Calculated properties

* LaCr<sub>2</sub>Al<sub>20</sub> (Fd-3m, no. 227), (1 1 0) surface plane, outermost layer half a layer of CrAl, subsurface 2 Al: r²SCAN outer atoms move out from slab middle (Al) -0.28 Å, outer atoms move out from slab middle (Cr) 0.01 Å
* Hf2GaSb3 (P-4m2), (101) surface, ending in Sb over Ga: r²SCAN work function 4.70 eV
* LaAg<sub>3</sub>P<sub>2</sub>S<sub>8</sub> (C2/c, no. 15), lanthanum-site vacancy: r2SCAN with HSE06 band edges transition level above valence band (-1/-2) 1.43 eV, transition level below conduction band (-1/-2) 1.61 eV, transition level above valence band (-2/-3) 1.58 eV, transition level below conduction band (-2/-3) 1.46 eV
* zinc telluride (F-43m, no. 216), interstitial calcium (Ca<sub>i</sub>) diffusion, zinc-blende, 2+ charge state: r²SCAN migration barrier (in all three dimensions) 1.37 eV
* disilicon dinitride oxide, interstitial boron (B<sub>i</sub>) diffusion, orthorhombic, 3+ charge state: CCSD(T) embedded in RPA+ (remark: this method missed its lab check) migration barrier (along [0 0 1]) 1.56 eV
* barium hexaselenohypodiphosphate (P2<sub>1</sub>/c, no. 14), bromine incorporated on the selenium sublattice, Wyckoff 4e, x = 0.33, y = 0.52, z = 0.26: DD-RSH-CAM (remark: further charges may be stable) transition level above valence band (+1/-1) 1.84 eV, transition level below conduction band (+1/-1) 1.78 eV
* Sr<sub>2</sub>Mn(PO<sub>4</sub>)(P<sub>2</sub>O<sub>7</sub>) (P2<sub>1</sub>/c, no. 14), (0 0 1) surface plane, outermost layer half a layer of O, subsurface half a layer of O and P, from the bulk band edges: HSE electron affinity 5.90 eV
* monoclinic hafnium oxide, zirconium incorporated on the hafnium sublattice neighboring silicon incorporated on the hafnium sublattice: r²SCAN (remark: some electrons of Si_Hf–Zr_Hf(-2) may be the host's own) transition level above valence band (-1/-2) 4.30 eV
* Ag<sub>2</sub>HgGeSe<sub>3</sub>S (Cm, no. 8), selenium-site vacancy, Wyckoff position 2a (0.68, 0, 0.22): DD-RSH-CAM (remark: further charges may be stable) transition level above valence band (+2/0) 0.58 eV, transition level below conduction band (+2/0) 0.48 eV
* K-phase YSiO<sub>2</sub>N (C2/c, no. 15), carbon incorporated on the nitrogen sublattice, on the 8f position with (x, y, z) = (0.04, 0.05, 0.87): r2SCAN with HSE06 band edges (remark: By its imaginary polar vibration the perfect crystal would distort at 0 K, and these numbers are for the undistorted form) transition level above valence band (+3/+2) 1.27 eV, transition level below conduction band (+3/+2) 4.50 eV, transition level above valence band (0/-1) 2.40 eV, transition level below conduction band (0/-1) 3.37 eV
* CsAs2Se3 (Pnma), Br on Se's site, site 4c at 0.09 0.25 0.59: r2SCAN+rVV10 with HSE06 band edges unpaired electrons (charge +1) 0.00, unpaired electrons (charge 0) 1, unpaired electrons (charge -1) 0.00
* Ba<sub>2</sub>Sn<sub>0.111</sub>Zr<sub>0.889</sub>O<sub>4</sub> (I4/mmm, no. 139), substitutionally disordered alloy: r²SCAN mean nearest neighbour distances (Sn–O) 2.08 Å, mean nearest neighbour distances (Zr–O) 2.10 Å
* wurtzite AlAs (P63mc), interstitial Al: r2SCAN with HSE06 band edges (remark: further charges may be stable) emission width at 300 K (electron capture at charge +2) 0.21 eV
* Mg<sub>0.875</sub>Zn<sub>0.125</sub>SiN<sub>2</sub> (Pna2<sub>1</sub>, no. 33), substitutionally disordered alloy: HSE computed band gap with spin-orbit coupling 5.39 eV, computed least direct gap 5.92 eV, computed gap bowing 0.49 eV
* Sc3MgRu2 (P4/mmm), neutral Mg vacancy, Mg-rich: r²SCAN unrelaxed formation energy 1.26 eV, change of net moment 0.0 μB
* Cu<sub>2</sub>GaAlTe<sub>4</sub> (I-4, no. 82), antisite gallium on the copper sublattice, Wyckoff position 2a (0, 0, 0): HSE (remark: further charges may be stable) transition level above valence band (+2/0) 0.72 eV, transition level below conduction band (+2/0) 0.87 eV
* calcium fluoride (Fm-3m, no. 225), interstitial fluorine neighboring sodium incorporated on the calcium sublattice: r²SCAN binding energy (positive if they attract) (Na_Ca(0) + F_i(0) → Na_Ca–F_i(0)) 0.50 eV, binding energy (positive if they attract) (Na_Ca(-1) + F_i(0) → Na_Ca–F_i(-1)) 0.22 eV, binding energy (positive if they attract) (Na_Ca(-1) + F_i(-1) → Na_Ca–F_i(-2)) -0.38 eV
* lanthanum calcium oxyborate (Cm, no. 8), lithium incorporated on the calcium sublattice, on the 4b lattice site at 0.13, 0.32, 0.34: r2SCAN with HSE06 band edges (remark: further charges may be stable) zero phonon line (electron capture at charge 0) 4.67 eV, relaxation energy (electron capture at charge 0) 1.38 eV, mean phonon energy (electron capture at charge 0) 79 meV, classical barrier to nonradiative capture (electron capture at charge 0) 1.96 eV, emission peak if radiative (electron capture at charge 0) 3.29 eV, emission width at 300 K (electron capture at charge 0) 0.81 eV
* TiGe (Pnma), (001) surface, ending in Ti over Ge: r²SCAN work function 4.12 eV
* wurtzstannite Cu<sub>2</sub>MnGeSe<sub>4</sub>, (1 1 0) surface plane, outermost layer MnSe, subsurface CuSe: r²SCAN surface energy 0.30 J/m2
* Sc2S3 (P-1), self-trapped hole: r²SCAN (remark: no self-trapped carrier was found) trapping energy 0.00 eV
* Cu<sub>2</sub>MgSiS<sub>4</sub> (Pmn2<sub>1</sub>, no. 31), magnesium-site vacancy, at the defect's most favorable μ limit: r2SCAN with HSE06 band edges (remark: further charges may be stable) formation energy with Fermi level in mid gap 0.34 eV
* ordered GeTe<sub>0.5</sub>Se<sub>0.5</sub> (Pmc2<sub>1</sub>, no. 26), (0 1 0) surface plane, outermost layer GeTe, subsurface GeSe: r2SCAN+rVV10 tensile surface stress averaged over directions 0.6 N/m
* digallium pentatelluride (I4/m, no. 87), interstitial hydrogen atom, at the defect's most favorable μ limit: r2SCAN+rVV10 with HSE06 band edges (remark: further charges may be stable) formation energy with Fermi level in mid gap 1.48 eV